According to r2SCAN, a neutral O vacancy in OsO2 [P42/mnm] (24-atom cell) has a N(E) within ~0.4 eV of E$_{F}$ of 0.571 states/eV per atom.